Calculated properties

## Al₄C₂Ge (space group R3m)
r2SCAN results
energy of formation: 0.10 eV/atom

## lithium palladium hydride Li₂PdH₄ (space group I4/mmm)
PBE results
elastic constant C13: 3.94 GPa
elastic constant C33: 65.00 GPa
elastic constant C44: 4.19 GPa
Poisson's ratio (Hill average): 0.303

## intermetallic HfTa (space group Cmmm)
PBE+rVV10L results
volume: 19.8 Å³/atom

## ordered Sn₀.₂₅Ge₀.₅Si₀.₂₅O₂ (space group C2/m)
rigid-ion Morse (force field) results
volume: 9.7 Å³/atom

## intermetallic WNb₃ (space group P4/mmm), ε_biax = +0.8% in the (100) plane
PW91 results
volume: 17.7 Å³/atom

## intermetallic NbCr (space group R-3m)
revPBE results
density of states within about 0.2 eV of the Fermi level: 1.132 states/eV per atom
mean Fermi velocity: 4.310 10⁵ m/s

## lanthanum scandium fluoride LaSc₂F₉ (space group Cmmm)
HSE03 results
calculated band gap: 8.32 eV

## TaSi₄C₅ (space group R3m)
PET-OMAD-S (machine-learned potential) results
bulk modulus: 209 GPa